DFT results

[r²SCAN with HSE06's shift] melt-quenched amorphous Si25Se60Te15 (remark: a learned potential made the glass): RI at 1550 nm = 2.381